Simulation summary

Task: estimate the r²SCAN result for V5CN4 (R-3m) (-2% biaxial strain in the (11-20) plane).
Answer: length of lattice vector c 34.89 Å, theoretical density 6.320 g/cm³, ⟨dNN⟩ 2.004 Å, shortest N nearest-neighbour distance 2.004 Å, largest N–ligand distance in the first coordination shell 2.110 Å and strain along the (11-20) plane normal 1.663 %

Experiment gives unstrained Tl2Ba2CuO6 (I4/mmm) a = 3.866, c = 23.239 Å (O6+delta) and a density of 8.06 g/cm³.
Task: estimate the GGA-PBE result for tetragonal TBCCO-2201 (+1.5% biaxial strain in the (100) plane).
Answer: length of lattice vector c 24.20 Å, theoretical density 7.543 g/cm³, ⟨dNN⟩ 2.145 Å, shortest Cu nearest-neighbour distance 1.933 Å and largest Cu–ligand distance in the first coordination shell 1.983 Å

Task: estimate the GGA-PBEsol result for Pb2HfRuO6 (No. 87) (+2.4% biaxial strain in the (110) plane).
Answer: length of lattice vector c 8.266 Å, theoretical density 9.873 g/cm³, ⟨dNN⟩ 2.123 Å, shortest Hf nearest-neighbour distance 2.031 Å, largest Hf–ligand distance in the first coordination shell 2.108 Å and strain along the (110) plane normal -1.436 %

Q: What does GGA-PBE give for ordered Ge0.25Si0.75 (No. 115) (+3% biaxial strain in the (100) plane)?
A: The length of lattice vector c is 5.703 Å, the theoretical density is 2.920 g/cm³, the ⟨dNN⟩ is 2.419 Å, the shortest Ge nearest-neighbour distance is 2.442 Å, the largest Ge–ligand distance in the first coordination shell is 2.477 Å and the strain along the (100) plane normal is -1.170 %.

In experiments on unstrained SiC (2H wurtzite, P63mc), the density is 3.2 g/cm³ (single crystal, X-ray density, X-ray diffraction). In experiments on unstrained SiC (2H, P63mc), a = 3.076, c = 5.048 Å.
Q: What does GGA-PBEsol give for 2H-carborundum (-0.75% biaxial strain in the (10-10) plane)?
A: The length of lattice vector c is 5.013 Å, the theoretical density is 3.255 g/cm³, the ⟨dNN⟩ is 1.876 Å, the shortest Si nearest-neighbour distance is 1.876 Å, the largest Si–ligand distance in the first coordination shell is 1.887 Å and the strain along the (10-10) plane normal is 0.255 %.

Experimentally, unstrained BiVO4 (pucherite, Pbcn) has a density of 6.57 g/cm³ (calculated from X-ray cell).
Q: What does GGA-PBEsol give for BiVO4 (bismuth vanadium tetraoxide) (No. 125) (+2.4% uniaxial strain along [100])?
A: The length of lattice vector c is 4.760 Å, the theoretical density is 7.125 g/cm³, the ⟨dNN⟩ is 1.847 Å, the shortest Bi nearest-neighbour distance is 2.425 Å, the largest Bi–ligand distance in the first coordination shell is 2.483 Å and the mean transverse normal strain is -0.738 %.

Q: What does r²SCAN give for LaYScAlO6 (R3) (+2.4% biaxial strain in the (10-10) plane)?
A: The length of lattice vector c is 13.66 Å, the theoretical density is 5.404 g/cm³, the ⟨dNN⟩ is 2.023 Å, the shortest O nearest-neighbour distance is 1.903 Å, the largest O–ligand distance in the first coordination shell is 2.314 Å and the strain along the (10-10) plane normal is -1.516 %.

Task: estimate the GGA-PBEsol result for RuCoRh (No. 107) (remark: doubtful).
Answer: length of lattice vector c 10.80 Å